DFT results

At the r2SCAN shifted to the HSE06 gap with spin–orbit coupling level, PbInCl3 (space group R-3) shows an index of refraction at 589 nm for light polarized perpendicular to the c-axis of 2.29 and a refractive index n_c at 589 nm of 2.44. At the r²SCAN level, TlPbRhF6 (thallium lead rhodium fluoride) (space group P-31c, no. 163) shows an average electron effective mass of 3.60 mₑ. According to r2SCAN shifted to the HSE06 gap, AcZnTaO5 (actinium zinc tantalum oxide) (space group C2/c, no. 15) has a 589 nm refractive index for polarization 16° off the c-axis of 2.00, a refractive index n_b at 589 nm of 2.05 and a refractive index at 589 nm for light polarized at 37° to a of 2.07. According to r²SCAN, iron distannide (space group C2/m, no. 12) has an average atomic basin volume of iron from Bader analysis of 13.9 Å3 and an average atomic basin volume of tin from Bader analysis of 25.1 Å3. At the r²SCAN level, CrTiVTe4 (chromium titanium vanadium telluride) (space group Cm, no. 8) shows an electric field gradient V_zz at Cr of -0.19 ×10²¹ V/m², a Cr quadrupolar asymmetry parameter η_Q of 0.16, an abs(C_Q) for Cr of 0.679 MHz, a frequency of the uppermost Cr NQR line of 0.341 MHz, an electric field gradient V_zz at Ti of 2.80 ×10²¹ V/m² and a Ti quadrupolar asymmetry parameter η_Q of 0.60. According to r²SCAN, Sr2RhPd3Sn4 intermetallic (space group P-4m2, no. 115) has a volume-specific absorption cross-section σ_abs/V of a small sphere in H₂O (400–700 nm) of 34 μm²/μm³ and a volume-specific absorption cross-section σ_abs/V of a small sphere in H₂O (700–1350 nm) of 4.6 μm²/μm³. According to r²SCAN, LaNi2Sb2 (lanthanum nickel antimonide) (space group C2/m, no. 12) has a volume-specific absorption cross-section σ_abs/V of a small sphere in H₂O (400–700 nm) of 18 μm²/μm³ and a volume-specific absorption cross-section σ_abs/V of a small sphere in H₂O (700–1350 nm) of 6.1 μm²/μm³. According to r2SCAN+rVV10, RuBrCl2 (space group Ama2, no. 40) has an unscreened plasma frequency of 2.13 eV, a square root of the mean-square Fermi velocity of 2.72 ×10⁵ m/s, an interconnect figure of merit ρλ of 34.8 ×10⁻¹⁶ Ω m², a min. plasma freq. of 0.81 eV, a highest plasma frequency ω_p in any direction of 3.49 eV and a product of resistivity and electron mean free path along the most favourable axis of 14.8 ×10⁻¹⁶ Ω m². According to r²SCAN, NbVWRu intermetallic (space group F-43m, no. 216) has an average atomic basin volume of niobium from Bader analysis of 13.1 Å3, an average atomic basin volume of vanadium from Bader analysis of 10.1 Å3, an average atomic basin volume of tungsten from Bader analysis of 18.7 Å3 and an average atomic basin volume of ruthenium from Bader analysis of 18.4 Å3. According to r²SCAN, TiRhZn2 intermetallic (space group Pmmn, no. 59) has an elastic stiffness constant C44 of 73.3 GPa, an elastic stiffness constant C55 of 55.4 GPa and an elastic stiffness constant C66 of 63.7 GPa. According to r2SCAN+rVV10, Ba2AgSb3 (barium silver antimonide) (space group Fmmm, no. 69) has an unscreened plasma frequency of 2.40 eV, a square root of the mean-square Fermi velocity of 4.99 ×10⁵ m/s, an interconnect figure of merit ρλ of 45.9 ×10⁻¹⁶ Ω m², a min. plasma freq. of 1.24 eV, a highest plasma frequency ω_p in any direction of 3.15 eV and a product of resistivity and electron mean free path along the most favourable axis of 29.9 ×10⁻¹⁶ Ω m². According to r2SCAN+U+rVV10, Rb3Ag2MnCl9 (space group P-3m1) has a magnetic moment per atom of 0.00 Bohr magnetons per atom. At the r²SCAN level, HfNi2Zn3 intermetallic (space group P6/mmm, no. 191) shows an optical dielectric constant (real part, 633 nm) of -2.5 and an ε″(633 nm) of 15. According to r²SCAN, GdPdAuSi2 (space group I-4m2) has an electronic DOS at the Fermi energy of 0.30 per eV per atom. At the r2SCAN+rVV10 level, C9H20Cl2O4Ti (space group P-1, no. 2) shows a Ti 3d electron count per atom (filled states) of 2.1, a centroid of the occupied Ti 3d PDOS (E_VBM = 0) of -2.83 eV, a H 1s electron count per atom (filled states) of 0.7, a centroid of the occupied H 1s PDOS (E_VBM = 0) of -4.62 eV, a C 2p electron count per atom (filled states) of 3.0 and a centroid of the occupied C 2p PDOS (E_VBM = 0) of -4.23 eV. According to r²SCAN, WAlGe (tungsten aluminum germanide) (space group Fdd2, no. 43) has a Ge 4p electron count per atom (filled states) of 2.8 and a mean energy of the filled germanium 4p states measured from the Fermi level of -4.46 eV. At the HSE06 level, CuMg2As2O8 (space group P-1, no. 2) shows a computed band gap of 4.29 eV. At the r²SCAN level, Ti5In intermetallic (space group Cmmm, no. 65) shows a magnetic moment per atom of 0.00 Bohr magnetons per atom. At the r²SCAN level, rock-salt germanium monosulfide shows a d_NN(Ge–S) of 2.70 Å. According to r²SCAN, Sc4FeRu (space group P4/mmm) has a product of resistivity and electron mean free path along the least favourable axis of 59.5 ×10⁻¹⁶ Ω m². At the r²SCAN level, Ta6VPt intermetallic (space group Pm-3, no. 200) shows a DOS at E_F with SOC of 0.82 per eV per atom and an atomization energy per atom with SOC of 7.13 eV per atom. At the r²SCAN level, SrPtZn2Ga intermetallic (space group Imm2, no. 44) shows a width of the photon-energy range with hyperbolic dispersion of 0.00 eV and a mean imaginary part of the interband dielectric function from 800 to 2500 nm of 39. At the r²SCAN level, NiRhSe6 (space group P-1) shows an elastic stiffness constant C44 of 12.3 GPa, an elastic stiffness constant C55 of 22.3 GPa, an elastic stiffness constant C66 of 49.2 GPa, an elastic stiffness constant C14 of -0.5 GPa, an elastic stiffness constant C15 of -9.7 GPa and an elastic stiffness constant C16 of -1.0 GPa. According to r²SCAN, NaSeH (space group R3m) has a m_e* (∥ ab) of 0.27 mₑ and an electron effective mass along the c axis of 0.34 mₑ.